compound & space group & case & functional & calculated energy band gap [eV] \\
\hline
Nb3IrPt2 & #123 & (110) slab, thickness t = 4.0 Å & hybrid DFT (HSE06) & 0.00 \\
Nb8Co & #139 & (100) slab, thickness t = 9.6 Å & HISS & 0.00 \\
TiHfTaSe6 & #8 & two-dimensional structure, 2L & optB88-vdW & 0.00 \\
Bi2Si3S9 & P63/m & - & hybrid DFT (HSE06) & 2.83 \\
Sc4Se3STe2 & #8 & - & DFT (LDA) & 0.21 \\
Ta5VCr2 & #139 & - & DFT-PBEsol & 0.00 \\
MnCo & #51 & (100) slab, thickness t = 7.8 Å & hybrid DFT (HSE06) & 0.00 \\
Ti4Ru2Ir & P-1 & - & hybrid DFT (HSE06) & 0.00 \\